Computed values

* CeHfN2 in P4/mmm, (110) surface, 4.8 Å film: GGA-PBEsol surface energy per unit area 1.10 J m⁻²
* SrAgSeF in #129, (100) surface, 10.5 Å slab: PET-OMAD-S+D3(BJ) (machine-learned potential) surface energy per unit area 1.11 J m⁻²
* Ca2PtZn in #38, (010) surface, 4.2 Å slab: PET-OMat-S (machine-learned potential) surface energy per unit area 0.58 J m⁻²
* TaMn2Al in Fm-3m, (110) surface, 8.4 Å film: SevenNet-l3i5 (machine-learned potential) surface energy per unit area 1.91 J m⁻²
* Na6ZnSn2 in C2/m, (010) surface, 10.9 Å film: r²SCAN (remark: doubtful: it includes the strain energy of another functional's geometry) surface energy per unit area 0.43 J m⁻²
* ZrTiN2 in C2/m, (010) surface, 14.0 Å film: PET-OMat-S (machine-learned potential) surface energy per unit area 2.28 J m⁻²
* TiVC2 in #166, (10-10) surface, 5.2 Å slab: r²SCAN (remark: doubtful: it includes the strain energy of another functional's geometry) surface energy per unit area 3.89 J m⁻²
* KMgBi in #129, (100) surface, 12.2 Å slab: r2SCAN+rVV10 (remark: doubtful: it includes the strain energy of another functional's geometry) surface energy per unit area 0.52 J m⁻²
* PtNiSi2 in #26, (010) surface, 11.7 Å slab: PET-OMAD-S (machine-learned potential) surface energy per unit area 2.21 J m⁻²
* Cu2Sb in P4/nmm, (001) surface, 18.4 Å film: PBEsol+D3(BJ) (remark: doubtful: it includes the strain energy of another functional's geometry) surface energy per unit area 1.28 J m⁻²
* HfZrTiN3 in #44, (010) surface, 6.7 Å slab: GGA-PBE (remark: doubtful: it includes the strain energy of another functional's geometry) surface energy per unit area 1.36 J m⁻²
* TiMoCu2 in #31, (100) surface, 4.4 Å slab: GGA-PBEsol (remark: doubtful: it includes the strain energy of another functional's geometry) surface energy per unit area 2.10 J m⁻²
* MnFe in #221, (110) surface, 3.9 Å slab: PET-OMat-S (machine-learned potential) surface energy per unit area 2.39 J m⁻²
* Fe2Ni3 in #12, (100) surface, 3.5 Å slab: r²SCAN (remark: doubtful: it includes the strain energy of another functional's geometry) surface energy per unit area 2.36 J m⁻²
* γ-TiCu, (001) surface, 5.8 Å slab: GGA-PBEsol surface energy per unit area 2.89 J m⁻²
* tetragonal WSi2, (001) surface, 11.7 Å slab: GGA-PBEsol surface energy per unit area 2.83 J m⁻²